DFT results

formula  case  method  remark  energy relative to the polar Pca21 film [meV per formula unit]
antipolar orthorhombic (Pbca) Hf0.5Zr0.5O2 with La on 6.25% of the cation sites and compensating vacancies on 1.56% of the O sites  clamped to the polar phase's (001) plane at -1% biaxial strain, in its own lowest orientation, one quasi-random Hf15Zr15La2O63 cell  HSE06 on r2SCAN+rVV10 geometries  not checked against measurements  -10.1
HfO$_{2}$, polar orthorhombic phase (Pca21)  ε$_{xx}$ = ε$_{yy}$ = +1% referred to the polar phase's (001) plane, this phase's own lowest-energy orientation  r2SCAN  not checked against measurements  -5.0
barium-doped ZrO$_{2}$, antipolar orthorhombic phase (Pbca), 3.12% of cation sites doped, 1.56% of oxygen sites vacant as compensation  polar-phase (001) in-plane lattice, ε$_{∥}$ = -2%, this phase in its lowest-energy epitaxial orientation, single quasirandom Zr$_{31}$BaO$_{63}$ supercell  r2SCAN  not checked against measurements  -38.4
titanium-doped tetragonal-phase Hf$_{0.5}$Zr$_{0.5}$O$_{2}$ (P42/nmc), doping level 6.25% of cation sites  polar-phase (111) in-plane lattice, ε$_{∥}$ = -1%, this phase in its lowest-energy epitaxial orientation, single quasirandom Hf$_{15}$Zr$_{15}$Ti$_{2}$O$_{64}$ supercell  LDA  the same calculation in r2SCAN+rVV10 missed its lab check; the tetragonal cell is distorted, and is tetragonal only on average  27.0
P21/c monoclinic phase of HfO$_{2}$ with Ba dopants at 3.12% of cation sites and charge-neutralizing O vacancies at 1.56% of sites  polar-phase (111) in-plane lattice, ε$_{∥}$ = 0%, this phase in its lowest-energy epitaxial orientation, single quasirandom Hf$_{31}$BaO$_{63}$ supercell  HSE06 on r2SCAN+rVV10 geometries  not checked against measurements; the monoclinic phase is strongly distorted  17.1
calcium-doped ZrO$_{2}$, antipolar orthorhombic phase (Pbca), 3.12% of cation sites doped, 1.56% of oxygen sites vacant as compensation  polar-phase (111) in-plane lattice, ε$_{∥}$ = +1%, this phase in its lowest-energy epitaxial orientation, single quasirandom Zr$_{31}$CaO$_{63}$ supercell  LDA  not checked against measurements  -5.9
Y-doped polar orthorhombic Hf$_{0.5}$Zr$_{0.5}$O$_{2}$ (Pca2₁) with Y on 6.25% of cation sites and charge-compensating vacancies on 1.56% of O sites  polar-phase (111) in-plane lattice, ε$_{∥}$ = -2%, this phase in its lowest-energy epitaxial orientation, single quasirandom Hf$_{15}$Zr$_{15}$Y$_{2}$O$_{63}$ supercell  PBEsol  not checked against measurements  -0.6
antipolar orthorhombic Pbca ZrO$_{2}$ with cation fractions of 6.25% yttrium and 6.25% tantalum  polar-phase (001) in-plane lattice, ε$_{∥}$ = -2%, this phase in its lowest-energy epitaxial orientation, single quasirandom Zr$_{28}$Y$_{2}$Ta$_{2}$O$_{64}$ supercell  r2SCAN+rVV10  not checked against measurements  -43.2
silicon-doped tetragonal-phase Hf$_{0.5}$Zr$_{0.5}$O$_{2}$ (P42/nmc), doping level 6.25% of cation sites  polar-phase (111) in-plane lattice, ε$_{∥}$ = 0%, this phase in its lowest-energy epitaxial orientation, single quasirandom Hf$_{15}$Zr$_{15}$Si$_{2}$O$_{64}$ supercell  PBEsol  the same calculation in r2SCAN+rVV10 missed its lab check; the tetragonal cell is distorted, and is tetragonal only on average  -15.0
Sr-doped polar orthorhombic ZrO$_{2}$ (Pca2₁) with Sr on 3.12% of cation sites and charge-compensating vacancies on 1.56% of O sites  polar-phase (111) in-plane lattice, ε$_{∥}$ = -2%, this phase in its lowest-energy epitaxial orientation, single quasirandom Zr$_{31}$SrO$_{63}$ supercell  PBEsol  not checked against measurements  0.0
Al-doped polar orthorhombic HfO$_{2}$ (Pca2₁) with Al on 6.25% of cation sites and charge-compensating vacancies on 1.56% of O sites  polar-phase (001) in-plane lattice, ε$_{∥}$ = +1%, this phase in its lowest-energy epitaxial orientation, single quasirandom Hf$_{30}$Al$_{2}$O$_{63}$ supercell  PBEsol  not checked against measurements  -4.8
ZrO$_{2}$ (T phase, P42/nmc symmetry)  ε$_{xx}$ = ε$_{yy}$ = -2% referred to the polar phase's (111) plane, this phase's own lowest-energy orientation  r2SCAN  the same calculation in r2SCAN+rVV10 missed its lab check  10.9